Calculated properties

MgZnO2 (Pmmn)
functional: SevenNet-0 (machine-learned potential)
V/N: 9.9 Å³ per atom

Pb7S2Se2Te3 (P-1)
functional: MACE-MPA-0 (machine-learned potential)
V/N: 31.6 Å³ per atom

InSeO3F (P-1)
functional: PBEsol
V/N: 14.1 Å³ per atom

K2TaBr4I2 (I4/mmm)
functional: PBEsol
V/N: 33.5 Å³ per atom

Sn2Ga3IrScY2 (Amm2)
functional: r²SCAN
V/N: 21.0 Å³ per atom

Co4Ge6SnSi (Cm)
functional: PET-OMat-S (machine-learned potential)
V/N: 15.0 Å³ per atom

ZnBa (P6_3/mmc)
functional: r²SCAN
V/N: 40.1 Å³ per atom

TiZrHfS4Se2 (Cm)
functional: r²SCAN+D3(BJ)
V/N: 22.3 Å³ per atom

InLaSe2 (Pmc2_1)
functional: PBEsol
V/N: 25.6 Å³ per atom

CeNiAl3Si (Cm)
functional: PBEsol
V/N: 16.7 Å³ per atom

BaIrNiCu (R3m)
functional: PBEsol
V/N: 20.4 Å³ per atom

RuZr6Te2 (P-62m)
functional: AM05
V/N: 21.0 Å³ per atom

In3GaP3Sb (Amm2)
functional: vdW-DF3-opt1
V/N: 26.3 Å³ per atom

Cr2Ta2O11 (R-3m)
functional: r²SCAN+D3(BJ)
V/N: 14.2 Å³ per atom

ordered CsAuI1.75Br1.25 (Cmm2)
functional: PBEsol
V/N: 37.1 Å³ per atom

Cu8PtNi3Co2 (C2)
functional: MACE-MPA-0 (machine-learned potential)
V/N: 11.9 Å³ per atom